- fluorinated monoclinic HfO2(-111), with 18.3 F per nm², reaction Hf(N2H4)* + N2H4(g) → Hf(N2H4)2* at a top Hf atom (originally bonded to 6 F; already out on the surface, 6.3 Å from its lattice site), in a rebuilt form of the surface, 1.31 nm² cell: ωB97M-V//r2SCAN+rVV10 (remark: not checked against measurements; the surface has many rebuilt forms, and lower ones may exist; the surface is metastable, as it has a lower form) reaction energy of the ligand uptake step -1.73 eV
- substitutional As on the Ga site near the interface of Al2O3 on cation-terminated In0.5Ga0.5As(001), depth 0.6 Å into In0.5Ga0.5As from interface 1 (top cation-terminated In0.5Ga0.5As(001)/Al2O3 interface), bonded to 2 As and 2 O: DFT (r2SCAN) (remark: one site in one model; one charge is only metastable; not converged with the cell's size; the same calculation in HSE06 missed its lab check) +2/+1 trap level above the In0.5Ga0.5As valence band edge 0.21 eV, +1/0 trap level above the In0.5Ga0.5As valence band edge -0.01 eV, 0/-1 trap level above the In0.5Ga0.5As valence band edge 1.39 eV
- hydroxylated bixbyite Y2O3(111), with 3.1 bridging OH per nm², after replacing 1.0 OH per nm² by Br, reaction OH(surface) + HBr(g) → Br(surface) + H2O(g), cell area 1.94 nm²: RPBE//r2SCAN+rVV10 (remark: not checked against measurements) mean reaction energy between zero coverage and this coverage -0.99 eV, average reaction energy from 0.5 per nm² to this coverage -0.97 eV
- amorphous In2O3 (a-In2O3), In atom (bonded to 6 O; 3.56 Å from the defect) at an O vacancy with one H 2.8 Å away (charge -1; as H on metal; the missing O was bonded to 4 In; the metals nearest to the vacant site are In at 1.8 Å, In at 2.1 Å, In at 2.1 Å, In at 2.6 Å and In at 3.7 Å): LAK on r2SCAN geometries (remark: such values missed their lab check, which had only other elements; a learned potential made the glass; it may ionize in a larger cell; metals trap two of the electrons, and in HSE06 such forms are almost never as stable as charge +1; the sign means little, as η is near 1) quadrupole coupling constant C_Q of ¹¹⁵In 129 MHz
- indium zinc oxide (amorphous, 1 In per 1 Zn), O atom (of a hydroxyl; neighbours In at 2.26 Å (which has 5 O), In at 2.27 Å (6 O), In at 2.37 Å (6 O); H at 0.978 Å; 0.98 Å from the defect) at interstitial H (charge +1; as a hydroxyl; nearest metals In at 2.6 Å, In at 2.7 Å, In at 2.7 Å, In at 2.8 Å and In at 2.9 Å), broadening of 1 eV, energy axis shifted so the ZnO peak matches experiment: LAK with a full core hole on r2SCAN geometries (remark: not checked against measurements; a learned potential made the glass) O K-edge XANES peak height (absolute cross section, peak 1 of 2) 1.20 Mb, O K-edge XAS peak cross-section (peak 2 of 2) 0.94 Mb
- amorphous Y2Si2O7, one H2 molecule: r2SCAN+rVV10 (remark: not checked against measurements; a learned potential made the glass) energy of solution at the energetically preferred site (w.r.t. the free gas, negative means bound, median of 5 model cells) -0.10 eV, E_sol + ΔZPE (lowest-energy site, free-gas reference, negative if bound, median of 5 cells) 0.02 eV
- α-Al2O3(1-102) (hydroxylated, terminal OH: 4.1 nm⁻², bridging OH: 4.1 nm⁻²), band of the bend of OH bonded to Al (the higher in wavenumber of 2 such; one mode per cell) at the reacting site after the step O-H* + HfCl4 → O-HfCl3* + HCl, simulation cell of 1.2 nm²: rev-vdW-DF2 (remark: such values missed their lab check in r2SCAN+rVV10; the product may have lower forms; less sure, as it couples to atoms that were held) harmonic vibrational wavenumber ν̃ 772 cm-1
- a 2-atom Bi cluster on 4H-SiC(0001), with one H on each top Si atom, lowest form found, unreacted with the surface: rev-vdW-DF2 (remark: the same calculation in r2SCAN+rVV10 missed its lab check) energy released per atom on forming the adsorbed cluster from free gas-phase atoms (positive if exothermic) 1.60 eV